Simulation summary

r²SCAN+rVV10 predicts that the etch step Br2(g) → Br (on a further Ge) + Br (on a further Ge), with the surface's Ge-Ge and Ge-Ge parted, and Ge-F formed, and Ge-F parted (the first reaction of Br2 near the Ge-Ge back bond of (*Ge)GeF3; once the site has reacted with 2 F2) on Ge(111), with one F on each top Ge atom (1.25 nm² cell) (remark: an adsorbed atom starts beneath the surface) has a Br-Br distance at the transition state, a bond that the reaction breaks of 2.63 Å and a lower bound on the imaginary frequency of the first-order saddle point of 77 cm^-1.